Calculated properties

Hf2TlC [P63/mmc, #194] was studied in phonons alone in PBEsol, at 300 K, where its 300 K mean free path of conduction electrons equals 18.7 nm.